First-principles data

trigonal Al2InSb3 in P3m1, #156 | GGA-PBEsol | formation enthalpy: -0.09 eV atom⁻¹
tetragonal scheelite KO4I | GGA-PBEsol (remark: doubtful: it includes the strain energy of another functional's geometry) | formation enthalpy: -0.79 eV atom⁻¹; vs lab value: formation enthalpy = -467.2 kJ/mol, or -0.807 eV/atom (298 K)
tetragonal yttrium niobate in I-4m2, #119 | GGA-PBE (remark: doubtful: it includes the strain energy of another functional's geometry) | formation enthalpy: -3.05 eV atom⁻¹
trigonal Zn3Cd2CaO6 in P3m1, #156 | GGA-PBE | formation enthalpy: -1.47 eV atom⁻¹